DFT results

- monoclinic LuYO4(010) surface in Cm, #8, film thickness 5.4 Å: DFT-PBEsol E_vac − E_CBM 1.58 eV
- orthorhombic ZrSnTe4(110) surface in Imma, #74, film thickness 5.6 Å: DFT-PBEsol E_vac − EF 4.87 eV
- orthorhombic MoRh2(001) surface in Pnma, #62, film thickness 4.1 Å: HISS (remark: doubtful: it includes the strain energy of another functional's geometry) surface energy per unit area 2.91 J/m^2
- trigonal LaIrCoO6(11-20) surface in P312, #149, film thickness 10.1 Å: r²SCAN+rVV10 (remark: doubtful: it includes the strain energy of another functional's geometry) surface energy per unit area 1.53 J/m^2
- tetragonal CsRh2As2(101) surface in I4/mmm, #139, film thickness 7.7 Å: DFT-PBEsol surface energy per unit area 0.93 J/m^2
- rhombohedral Ir4Bi3SbSe4 in R3, #146: DFT-HSE06 E_onset (α = 10 μm⁻¹) 1.999 eV, reflectivity at 589 nm 45.87 %, RI at 589 nm 5.094, optical constant k at λ = 589 nm 0.712, RI at 193 nm 2.006, optical constant k at λ = 193 nm 2.406
- monoclinic Si7C in Pm, #6: DFT-HSE06 electronic DOS in a window of about ±0.4 eV centered on the Fermi energy 0.037 states/eV per atom
- tetragonal Ti4AuZn in P4/mmm, #123, Zr substituting for Ti (next to 8 Ti and 4 Zn), sublattice concentration 1/16: N12 substitutional energy 0.13 eV
- V4Mo5 in C2/m: DFT-HSE06 electronic DOS in a window of about ±0.2 eV centered on the Fermi energy 0.517 states/eV per atom
- monoclinic La4CuPdSn8 in Cm, #8: MACE-MPA-0 (machine-learned potential) bulk modulus B 63 GPa
- Au2In in Cmc21: PET-OMAD-S (machine-learned potential) softest optical mode frequency at q = 0 (negative if unstable) 36.00 1/cm
- rock-salt ZrC in Fm-3m, #225, Ca substituting for Zr, sublattice concentration 1/16: DFT-r2SCAN lattice parameter a 4.730 Å, average distance from the dopant site to its 6 nearest neighbors 2.454 Å, lattice volume change on a per-atom basis 1.166 %
- tetragonal NpOs2Si2 in I4/mmm, #139: DFT-PBEsol net spin moment 0.64 μB/atom
- cubic IrRh3 in Pm-3m, #221: r²SCAN+SOC atomic volume 13.8 Å³/atom
- cubic Cs2KRhCl6(110) surface in Fm-3m, #225, film thickness 7.4 Å: DFT (LDA) E_vac − E_VBM 5.37 eV
- tetragonal GeSiC in I41md, #109: DFT-PBEsol formation energy 0.40 eV per atom